largely disordered Tl gate on HfO2, interfacial oxygen 4.5 nm⁻² / DFT (r2SCAN) (remark: a learned potential made the glass) / work function of the separated electrode: 4.269 eV
I41/amd YSi2(001) on Pm-3m SrTiO3(100) / r2SCAN+rVV10 / minimum atom–atom distance between film and substrate: 1.83 Å / interface dipole: 0.23 eV
monolayer ZrSe2 on Nb2CS2 / r2SCAN+rVV10 with HSE06 band edges (remark: this method failed a lab check: a barrier's change between two contacts, against spectra) / n-type Schottky barrier height: 0.732 eV / p-type Schottky barrier height: 0.31 eV
Ir3Pt gate on Al2O3 / DFT (r2SCAN) (remark: a learned potential made the glass; this method failed a lab check: effective work function on HfO₂) / Φm,eff: 5.200 eV
CrB4(001) [Pnnm] on a B6O(0001) [R-3m] substrate / r2SCAN+rVV10 / minimum atom–atom distance between film and substrate: 1.72 Å / interface dipole: 0.02 eV
Nb-doped Cu at 500 K / DFT (r2SCAN) / free energy of solute segregation to grain boundaries: -0.722 eV / strongest segregation energy: -0.826 eV / misfit volume ΔV: 8.153 Å^3
P42/mnm SnO2(100) on P63mc AlN(10-10) / r2SCAN+rVV10 with HSE06 band edges / valence band step from AlN to SnO2: -0.58 eV / conduction band step from AlN to SnO2: -3.37 eV
PtTeSe/ZrSe2 vdW heterojunction / r2SCAN+rVV10 / binding energy per unit area: 14.64 meV/Å^2 / d_interlayer: 3.347 Å / interface dipole: -0.028 eV
TiSi2(111) [Fddd] on a Bi2MgO6(100) [P42/mnm] substrate / r2SCAN+rVV10 / minimum atom–atom distance between film and substrate: 1.61 Å / interface dipole: -0.62 eV
TiC(110) (rock salt type)–CoAl(110) interface / r2SCAN+rVV10 / vertical distance across the interface: 1.41 Å
P6322 Ni3N(0001) on Pm-3m CsCl(110) / r2SCAN+rVV10 / minimum atom–atom distance between film and substrate: 2.38 Å / interface dipole: 3.06 eV
film of ZrW2(110) [Fd-3m] on BaB2Se6(001) [Cmce] / r2SCAN+rVV10 with HSE06 band edges (remark: this method failed a lab check: a barrier's change between two metals on one substrate) / n-type Schottky barrier height: 0.30 eV / p-type Schottky barrier height: 2.29 eV
amorphous Al1O0.6N0.6 on InP / dielectric-dependent PBE0 (remark: a learned potential made the glass; this method failed its lab check) / computed band gap of the dielectric: 4.698 eV
ZrNi contact to GaN(000-1) / r2SCAN with HSE06 band edges (remark: this method failed its lab check) / n-type Schottky barrier height: 0.13 eV / p-type Schottky barrier height: 3.02 eV
amorphous Si0.8Sc0.2O1.9 on GaN / dielectric-dependent PBE0 (remark: a learned potential made the glass) / computed band gap of the dielectric: 9.053 eV
Nb3Ge(111) [Pm-3n] on a MgI2(0001) [P-3m1] substrate / r2SCAN+rVV10 (remark: this method failed a lab check: work of separation) / interface separation energy: 0.67 J/m2
V contact to GaSb(100) / DFT (r2SCAN) / specific interfacial energy: 0.67 J/m2
monolayer α-In2Se3 (tetrahedral In down) on Td-WTe2 / r2SCAN+rVV10 / unrelaxed interfacial cleavage energy: 0.228 J/m2 / out-of-plane spacing between the 2D layer and the electrode: 3.479 Å / work function Φ of the contact: 4.732 eV / vacuum level shift on adding the 2D layer: 1.395 eV
BaHBr(001) [P4/nmm] with a GeO2(100) [P42/mnm] overlayer / r2SCAN+rVV10 with HSE06 band edges / valence band step from BaHBr to GeO2: -2.26 eV / conduction band step from BaHBr to GeO2: -2.59 eV
film of TmIn3(100) [Pm-3m] on AlInAs2(100) [P-4m2] [zincblende (110)] / r2SCAN+rVV10 with HSE06 band edges (remark: this method failed a lab check: a barrier's change between two metals on one substrate; 4f levels left out) / n-type Schottky barrier height: 0.54 eV / p-type Schottky barrier height: 0.85 eV
MgB7(011) [Imma] with a Si3N4(11-20) [P63/m] overlayer / r2SCAN+rVV10 with HSE06 band edges / valence band step from MgB7 to Si3N4: -2.26 eV / conduction band step from MgB7 to Si3N4: 1.38 eV
W2B(001) [I4/mcm] on a Ga2AsP(001) [P-4m2] [zincblende (100)] substrate / r2SCAN+rVV10 / minimum atom–atom distance between film and substrate: 2.37 Å / interface dipole: 0.73 eV
KNb0.75Ta0.25O3/KNbO3 heterojunction, (001) orientation, at the in-plane lattice constant of KNb0.75Ta0.25O3 / a dielectric-dependent hybrid + spin-orbit coupling (remark: this method failed a lab check: barrier for electrons) / conduction band step from KNb0.75Ta0.25O3 to KNbO3: -0.082 eV
YGa2 on InGaAs2(001) / r2SCAN with HSE06 band edges (remark: this method failed its lab check) / n-type Schottky barrier height: -0.33 eV / p-type Schottky barrier height: 0.85 eV